Simulation summary

## ZrGeO4 (I41/a)
G0W0@r2SCAN, with spin-orbit coupling where it matters, at 300 K results
G0W0 hole density-of-states effective mass: 7.54 m₀

## ordered Ga0.5Al0.5N (P3m1, no. 156)
G0W0@r2SCAN, with spin-orbit coupling where it matters, at 300 K results
G0W0 hole density-of-states effective mass: 2.23 m₀

## ZnGa2GeN4 (I-42m)
G0W0@r2SCAN, with spin-orbit coupling where it matters, at 300 K results
G0W0 hole density-of-states effective mass: 1.15 m₀

## AgZnInSe3 (Cm), start: r²SCAN, carriers: holes
G0W0@r2SCAN, with spin-orbit coupling where it matters, at 300 K results
G0W0 hole density-of-states effective mass: 1.75 m₀

## langasite-type Sr3Al3TaSi2O14
G0W0@r2SCAN, with spin-orbit coupling where it matters, at 300 K results
G0W0 hole density-of-states effective mass: 8.09 m₀

## Al2GeSe (I-42d, no. 122)
G0W0@r2SCAN, with spin-orbit coupling where it matters, at 300 K results
G0W0 hole density-of-states effective mass: 2.34 m₀

## CaSc2O4 (Pnma)
G0W0@r2SCAN, with spin-orbit coupling where it matters, at 300 K results
G0W0 hole density-of-states effective mass: 2.73 m₀

## KInTe2 (I4/mcm)
G0W0@r2SCAN, with spin-orbit coupling where it matters, at 300 K results
G0W0 hole density-of-states effective mass: 2.23 m₀

## AlAsO4 (P3121, no. 152)
G0W0@r2SCAN, with spin-orbit coupling where it matters, at 300 K results
G0W0 hole density-of-states effective mass: 17.02 m₀

## pyrochlore Y2Hf2O7 (Fd-3m, no. 227)
G0W0@r2SCAN, with spin-orbit coupling where it matters, at 300 K results
G0W0 hole density-of-states effective mass: 1.84 m₀

## HfGeO4 (I41/amd, no. 141)
G0W0@r2SCAN, with spin-orbit coupling where it matters, at 300 K results
G0W0 hole density-of-states effective mass: 5.43 m₀

## ordered Cd0.5Zn0.5Te (I-42d, no. 122)
G0W0@r2SCAN, with spin-orbit coupling where it matters, at 300 K results
G0W0 hole density-of-states effective mass: 0.66 m₀

## Na2MgGeO4 (Pc, no. 7)
G0W0@r2SCAN, with spin-orbit coupling where it matters, at 300 K results
G0W0 hole density-of-states effective mass: 7.15 m₀

## ordered Mg0.5Zn0.5S (Pna21, no. 33), start: r²SCAN, carriers: holes
G0W0@r2SCAN, with spin-orbit coupling where it matters, at 300 K results
G0W0 hole density-of-states effective mass: 2.08 m₀

## MgZn3O4 (Cm)
G0W0@r2SCAN, with spin-orbit coupling where it matters, at 300 K results
G0W0 hole density-of-states effective mass: 2.36 m₀

## In2AlN3 (Cmc21, no. 36)
G0W0@r2SCAN, with spin-orbit coupling where it matters, at 300 K results
G0W0 hole density-of-states effective mass: 1.88 m₀

## tetragonal SrHfO3 (I4/mcm)
G0W0@r2SCAN, with spin-orbit coupling where it matters, at 300 K results
G0W0 hole density-of-states effective mass: 6.00 m₀

## AgMg2GaS4 (I-42m, no. 121)
G0W0@r2SCAN, with spin-orbit coupling where it matters, at 300 K results
G0W0 hole density-of-states effective mass: 5.59 m₀

## ordered LiTa0.125Nb0.875O3 (R3, no. 146)
G0W0@r2SCAN, with spin-orbit coupling where it matters, at 300 K results
G0W0 hole density-of-states effective mass: 4.83 m₀

## GaAl2N3 (Cmc21, no. 36)
G0W0@r2SCAN, with spin-orbit coupling where it matters, at 300 K results
G0W0 hole density-of-states effective mass: 1.64 m₀